(0 1 0) C₃Ta₂Zr surface in C2/c, 4.8 Å thin film by PBEsol → DOS within ~0.2 eV of E_F 0.578 states/eV per atom
(0 1 0) BaMgSi surface in Pnma, 11.9 Å thin film by rMS-RPBEl → CBM depth below vacuum 2.49 eV
InSbSe3, Pb substituting for In in a sheet, 25% Pb by mTASK (remark: doubtful) → WF 5.33 eV
fluorite-type platinum dialuminide in Fm3̄m, Ga substituting for Pt (Ga(Pt)), 1 of 16 replaced by PBEsol (remark: doubtful) → substitution energy E_sub 2.07 eV
CaInMg in P31m, neutral Mg-on-Ca antisite (Mg(Ca)), 27-atom host supercell by PBEsol → DOS within ~0.4 eV of E_F 0.546 states/eV per atom
orthorhombic magnesium metasilicate perovskite by HSE06 → calculated widest band gap in the vicinity of the Fermi level 7.790 eV, calculated energy gap between occupied and unoccupied states 7.790 eV; vs lab value: MgSiO3 (enstatite, Pbca): band gap = 8.8 eV (300 K, normal-incidence specular reflectance)
CrGa₄Ti₄W in P4/m by AM05 → DOS within ~0.4 eV of E_F 0.681 states/eV per atom, spin polarization near E_F -17.31 %, maximum spin magnetic moment on a single atom 2.801 Bohr magnetons
Ca₂In₈Sn in Cmmm, Hf substituting for Ca (Hf(Ca)), 1 of 6 replaced by r²SCAN → unit-cell edge length a 6.505 Å, cell parameter along the b axis 6.494 Å, unit-cell parameter c 13.78 Å, average bond length at the dopant site (12 nearest neighbors) 3.218 Å, relative change in mean atomic volume -2.387 %